We ran PBEsol on the TaAl (100) surface [I41/amd, no. 141] (slab thickness = 9.8 Å) and found that its mean density of states in a window of roughly ±0.2 eV centred on EF is 0.742 states/eV per atom.